Simulation summary

* aluminum antimonide (space group F-43m, cubic), antimony on the aluminum sublattice at the Al-core 30° Shockley partial dislocation, Burgers vector 1/6⟨112⟩, line along ⟨110⟩, glide plane (111), core structure: glide set, with its core atoms paired along the line, one defect per 17.5 Å of line: r2SCAN d_NN(Sb) at the dislocation core, q = +1 2.77 Å, Loewdin partial charge of the antimony atom at the dislocation core, for overall defect charge +1 0.12 e, local magnetic moment of Sb at the dislocation core, charge state +1 (Hirshfeld partitioning) 0.16 μ_B, distance of the lowest-energy site from the dislocation core centre, charge state +1 0.5 Å, percentage excess in Voronoi volume, in the pristine core, at its preferred site in charge state +1 -2.9 %